Computed values

Crystal & Symmetry & Case & Functional & Remark & Result \\
\hline
Hf4ZnGaN2 & P-6m2 & +2% uniaxial strain along [11-20] & r²SCAN & - & density of states within about 0.2 eV of the Fermi energy 0.290 states/eV per atom; energy difference ΔE with respect to the unstrained lattice 4.577 meV per atom; stress along the uniaxial loading direction (positive for tension) 4.843 GPa \\
CsCd$_{4}$Bi$_{3}$ & P4/mmm & - & PBEsol & doubtful: it relaxed to a cell whose proportions differ from the given one's by over 8% & V/N 32.4 Å^3/atom \\